The etch step (*O)3Si(OH) + H2O(g) + H2O(g) → (*O)2Si(OH)2 + *OH + H2O(g) (H2O breaking the Si-O back bond, with a second H2O as the proton's relay) on α-SiO2 (quartz) (10-10) with 7.6 vicinal Si–OH per nm² (1.31 nm² cell) was studied in r2SCAN+rVV10, where its newly formed Si–O bond distance in the product state equals 1.67 Å and its newly formed O–H bond distance in the product state equals 0.99 Å.